First-principles data

Within PBEsol, the (100) face of Zr-Pd-In compound Zr$_{6}$PdIn (I4/mmm, #139) (4.4 Å film) is found to have a surface formation energy of 1.6 J/m².

Within r²SCAN, hafnium-site silver (AgHf) (14-fold site) in hafnium aluminum nitride Hf$_{3}$AlN (Cmcm, #63) (1 in 18) is found to have a substitutional energy of 2.9 eV.

Bismuth-site rhodium (RhBi) in R-phase bismuth ferrite (1 in 8) was studied in HSE06, where its calculated largest spacing between adjacent energy levels near the Fermi level equals 3.080 eV, its calculated highest occupied to lowest unoccupied eigenvalue gap equals 3.080 eV, its total spin moment m$_{s}$ of the cell equals 0.000 Bohr magnetons and its largest atomic spin magnetic moment equals 4.074 Bohr magnetons.

CdSnO3 (Pnma) was studied in SevenNet-0 (machine-learned potential), where its ΔH$_{f}$ equals -1.5 eV/atom.

Within r²SCAN, molybdenum-site lead (PbMo) in Mo-Ni compound MoNi$_{7}$ (Fm$\bar{3}$m, #225) (1 in 4) is found to have an electronic density of states near the Fermi level (within about 0.4 eV) of 1.082 states/eV per atom, a spin polarization P close to the Fermi level of -41.11 % and a largest atomic spin magnetic moment of 0.975 Bohr magnetons.

Within r²SCAN, the (010) surface of Ti3VC2N2 (C2/m) (7.5 Å film) is found to have a surface formation energy of 3.1 J/m².

Selenium-site iodine (ISe) in Cd$_{6}$SeTe$_{5}$ (P1, #1) (1 in 4) was studied in vdW-DF2 (remark: doubtful: it includes the strain energy of another functional's geometry), where its substitutional energy equals 0.1 eV.

ordered AgCl$_{0.5}$I$_{0.5}$ (I$\bar{4}$2d, #122) was studied in r²SCAN, where its θ$_{D}$ from elastic constants equals 84.52 K.

Within r2SCAN+rVV10, CaLaPt4In2 (P-6m2) is found to have an electronic density of states near the Fermi level (within about 0.4 eV) of 0.404 states/eV per atom.

Within PBEsol, platinum-site niobium (Nb$_\text{Pt}$) in L12 VPt$_{3}$ (1 in 24) (remark: doubtful) is found to have a total spin moment m$_{s}$ of the cell of 10.11 Bohr magnetons.

A free-standing 2D crystal of ordered PtS$_{0.5}$Se$_{1.5}$ (Pm, #6) (1 layer) was studied in vdW-DF2, where its calculated electronic band gap equals 1.3 eV.

Yttrium-site antimony (SbY) in AlB2-type yttrium diboride (1 in 18) was studied in SevenNet-0 (machine-learned potential), where its substitutional energy equals 1.8 eV.

Within PBEsol, iron-site aluminum (AlFe) (site 1 of 2) in Fe-Co-Ni compound Fe$_{4}$CoNi$_{15}$ (P4/mmm, #123) (12.5% Al) is found to have an electronic density of states near the Fermi level (within about 0.4 eV) of 0.964 states/eV per atom, a spin polarization P close to the Fermi level of -60.98 %, a total spin moment m$_{s}$ of the cell of 41.55 Bohr magnetons and a largest atomic spin magnetic moment of 2.875 Bohr magnetons.

The (110) face of Co-Pt-Zn compound CoPt$_{4}$Zn (P4/mmm, #123) (7.7 Å film) was studied in r²SCAN, where its workfunction equals 5.2 eV.

Within PBEsol, the neutral cadmium self-interstitial (Cd$_\text{i}$) in ordered Cd$_{0.6}$Zn$_{0.4}$S (Imm2, #44) (30-atom cell, from the pure elements) is found to have an E$_{f}$ of 3.1 eV.

Fe substituting for Cu in TiCu2Al (P63/mmc) (1 in 16) was studied in HSE06, where its substitutional energy equals 0.8 eV.

A thin (010)-oriented layer of Mo-Ru-Ni compound MoRuNi (about 8 Å thick (on the ordered crystal's own axes), with Cu for the outermost Ni) was studied in PBEsol, where its workfunction equals 4.9 eV.

Within optPBE-vdW, In substituting for Po in PoSe3 (Im-3m) (1 in 16) (remark: doubtful: the k-mesh, or the interpolation on it, may be too coarse) is found to have a substitutional energy of -1.2 eV.

The (100) face of magnesium gallium arsenide MgGaAs (C2, #5) (11.1 Å film) was studied in HSE06, where its ionisation energy equals 4.6 eV.

Within vdW-DF3-opt2, the (110) face of V-Mo-Pd compound V$_{2}$MoPd (P4/mmm, #123) (8.7 Å film) is found to have an electronic density of states near the Fermi level (within about 0.2 eV) of 0.986 states/eV per atom.

Within HSE06, ScAlN2 (P-4m2) is found to have an incompressibility of 175 GPa.

Within HSE06, the (100) face of ytterbium iron germanide YbFe$_{2}$Ge$_{2}$ (I4/mmm, #139) (3.9 Å film) (remark: doubtful: the result may owe much to the strain of another method's geometry) is found to have a largest atomic spin magnetic moment of 2.591 Bohr magnetons.

Al substituting for Zn in RhZnSn (F-43m) (1 in 8) was studied in r2SCAN+rVV10, where its substitutional energy equals -0.7 eV.

Within SevenNet-l3i5 (machine-learned potential), La2Rh2Pd (P4/mbm) (remark: doubtful: the cell is unstable against strain in DFT) is found to have an elastic stiffness c11 of 87.56 GPa, an elastic stiffness c12 of 113.6 GPa, an elastic stiffness c13 of 70.32 GPa, an elastic stiffness c33 of 115.7 GPa and an elastic stiffness c44 of 11.41 GPa.